Ti3MoAl2 in #123, external pressure of 4 GPa by DFT (r2SCAN) -> relative volume change -2.796 %
MgZn6S6Se in R3m, at 1.5 GPa by hybrid DFT (HSE06) -> relative volume change -1.985 %